DFT results

| Crystal | Symmetry | System | Theory | Electron affinity χ [eV] | measured |
|---|---|---|---|---|---|
| scandium mononitride | - | (001) surface slab, with a thickness of about 11 Å | LAK | 3.24 | - |
| ordered ZnS0.6Se0.4(11-20) slab | R3m | 5.8 Å thin film | PBEsol | 3.55 | - |
| cubic argentous oxide(111) slab | - | 5.4 Å thin film | PBEsol | 4.66 | - |
| SnO2 | P-3m1 | sheet, 3 layers | PBE+D3(BJ) | 6.16 | SnO2 (P42/mnm): electron affinity = 4.8 eV |
| 2H-Si0.5Ge0.5(11-20) slab | - | 11.9 Å film with H-terminated surfaces | PBEsol | 3.40 | - |
| GaAlPSb(11-20) slab | R3m | 4.1 Å thin film | PBEsol | 3.77 | - |
| Rb3Bi(0001) slab | P6_3/mmc | 5.8 Å thin film | WC | 0.83 | - |
| chalcopyrite BeSnP2(110) slab | - | 5.7 Å thin film | BLYP | 4.82 | - |
| thorium oxide sulfide(100) slab | P4/nmm | 7.9 Å thin film | r2SCAN | 2.59 | - |
| quartz (silicon dioxide) | P3_221 | (0001) surface, 9.1 Å thin film | PBE+D3(BJ) | 4.60 | SiO2 (phase not stated): electron affinity = 0.9 eV |
| BeZnO2(110) slab | I-42d | 7.6 Å thin film | PBE | 3.59 | - |
| indium monoiodide(001) slab | Cmcm | 7.0 Å thin film | LDA | 3.67 | - |